[r2SCAN] Hf6CuSn2 [P-62m]: principal component of the electric field gradient at the copper site = 2.93 ×10²¹ V/m², EFG asymmetry (Cu) = 0.00, magnitude of C_Q(Cu) = 15.6 MHz, highest zero-field quadrupole resonance frequency of the Cu nuclei = 7.80 MHz, principal component of the electric field gradient at the tin site = 8.83 ×10²¹ V/m², EFG asymmetry (Sn) = 0.00